Mn₃Ti₃Ge₂Si (P6̄2m, hexagonal) by r2SCAN -> rigidity modulus 83 GPa, modulus of elasticity 203 GPa